DFT results

compound  symmetry  case  method  energy of a vacancy of Pt with the RPA's correction [eV]
MgPt5Si  P4/mmm, #123  neutral platinum vacancy  r2SCAN with the RPA's correction  1.44